According to r2SCAN, CaSi2S5 [C2/m] has a mass per unit volume of 1.97 g cm⁻³ and a cohesive energy of the solid of 4.42 eV atom⁻¹.

According to r2SCAN, Ta20W4AsS3 [P4mm] has a mass per unit volume of 15.31 g cm⁻³, an energy above the lowest-energy combination of other phases of 33 meV/atom, a cohesive energy of the solid of 7.49 eV atom⁻¹ and an electronic density of states at the Fermi level N(EF) of 0.69 per eV per atom.

According to r2SCAN+rVV10, HgZn2Te3 [Cc] has a mass per unit volume of 6.57 g cm⁻³, an energy above the lowest-energy combination of other phases of 4 meV/atom and a cohesive energy of the solid of 2.34 eV atom⁻¹.

According to r2SCAN, Pr2Si2S7 [P-1] has a mass per unit volume of 3.74 g cm⁻³.

In the lab, Y2O3 (cubic, Ia-3) shows a density of 5.03 g/cm³ (theoretical density). According to r2SCAN, A-type Y2O3 [P-3m1] has a mass per unit volume of 5.55 g cm⁻³ and an energy above the lowest-energy combination of other phases of 55 meV/atom.

According to r2SCAN, LiAl5O2N4 [Pmc2_1] has a mass per unit volume of 3.10 g cm⁻³, an energy above the lowest-energy combination of other phases of 12 meV/atom and a cohesive energy of the solid of 5.76 eV atom⁻¹.

At the r2SCAN level, LuTi8O6 [P2/m] shows a mass per unit volume of 5.74 g cm⁻³, an energy above the lowest-energy combination of other phases of 70 meV/atom, a cohesive energy of the solid of 6.26 eV atom⁻¹ and an electronic density of states at the Fermi level N(EF) of 0.25 per eV per atom.

According to r2SCAN+rVV10, ordered Cs0.5K0.5Se [Pmc2_1] has a mass per unit volume of 4.05 g cm⁻³, an energy above the lowest-energy combination of other phases of 24 meV/atom and a cohesive energy of the solid of 2.89 eV atom⁻¹.

At the r2SCAN level, Ag2CuPO4 [P1] shows a mass per unit volume of 6.10 g cm⁻³, an energy above the lowest-energy combination of other phases of 67 meV/atom and a cohesive energy of the solid of 4.30 eV atom⁻¹.

According to r2SCAN, CsAlO2 [C2/c] has a mass per unit volume of 3.89 g cm⁻³, an energy above the lowest-energy combination of other phases of 144 meV/atom and a cohesive energy of the solid of 5.12 eV atom⁻¹.

According to r2SCAN, CsSn2Ge3 [C2/m] has a mass per unit volume of 5.74 g cm⁻³, an energy above the lowest-energy combination of other phases of 108 meV/atom, a cohesive energy of the solid of 3.19 eV atom⁻¹ and an electronic density of states at the Fermi level N(EF) of 0.24 per eV per atom.

According to PBEsol, AcRhAsO [P4/nmm] has a mass per unit volume of 9.24 g cm⁻³ and an electronic density of states at the Fermi level N(EF) of 0.59 per eV per atom.

According to r2SCAN, Co16Si15As [R3] has a mass per unit volume of 6.87 g cm⁻³, an energy above the lowest-energy combination of other phases of 156 meV/atom, a cohesive energy of the solid of 4.95 eV atom⁻¹ and an electronic density of states at the Fermi level N(EF) of 0.32 per eV per atom.

At the r2SCAN+rVV10 level, InGeI3 [Pnma] shows a mass per unit volume of 5.26 g cm⁻³, an energy above the lowest-energy combination of other phases of 107 meV/atom and a cohesive energy of the solid of 2.60 eV atom⁻¹.

According to r2SCAN, Nb2Ni5Cu [P4/mmm] has a mass per unit volume of 9.21 g cm⁻³, an energy above the lowest-energy combination of other phases of 34 meV/atom, a cohesive energy of the solid of 5.21 eV atom⁻¹ and an electronic density of states at the Fermi level N(EF) of 0.43 per eV per atom.

At the r2SCAN level, MgSe2 [Pnnm] shows a mass per unit volume of 4.34 g cm⁻³ and an energy above the lowest-energy combination of other phases of 40 meV/atom.

According to r2SCAN+rVV10, Co2Ni5Ga4Sb4 [R-3m] has a mass per unit volume of 8.71 g cm⁻³, a cohesive energy of the solid of 4.11 eV atom⁻¹ and an electronic density of states at the Fermi level N(EF) of 0.404 per eV per atom.

At the r2SCAN level, ScPt2In2 [Pmmn] shows a mass per unit volume of 10.95 g cm⁻³, an energy above the lowest-energy combination of other phases of 10 meV/atom, a cohesive energy of the solid of 4.93 eV atom⁻¹ and an electronic density of states at the Fermi level N(EF) of 0.46 per eV per atom.

At the r2SCAN level, CrW2N3 [Cmcm] shows a mass per unit volume of 12.52 g cm⁻³, an energy above the lowest-energy combination of other phases of 136 meV/atom, a cohesive energy of the solid of 6.10 eV atom⁻¹ and an electronic density of states at the Fermi level N(EF) of 0.28 per eV per atom.

At the r2SCAN level, BiSc3(BO3)4 [R-3] shows a mass per unit volume of 4.49 g cm⁻³ and a cohesive energy of the solid of 6.61 eV atom⁻¹.

At the r2SCAN level, Gd8MnTa7O32 [C2] shows a mass per unit volume of 8.56 g cm⁻³, an energy above the lowest-energy combination of other phases of 23 meV/atom and a cohesive energy of the solid of 7.17 eV atom⁻¹.

At the r2SCAN level, NiSn3V16O48 [P1] shows a mass per unit volume of 3.40 g cm⁻³, an energy above the lowest-energy combination of other phases of 57 meV/atom and a cohesive energy of the solid of 5.56 eV atom⁻¹.

At the r2SCAN level, Pt3ZnGa2 [P4/mmm] shows a mass per unit volume of 15.01 g cm⁻³, an energy above the lowest-energy combination of other phases of 129 meV/atom, a cohesive energy of the solid of 4.59 eV atom⁻¹ and an electronic density of states at the Fermi level N(EF) of 0.36 per eV per atom.

At the r2SCAN+rVV10 level, K4Bi2Si2O7(CO3)2 [R-3m] shows a mass per unit volume of 4.05 g cm⁻³, an energy above the lowest-energy combination of other phases of 54 meV/atom and a cohesive energy of the solid of 5.15 eV atom⁻¹.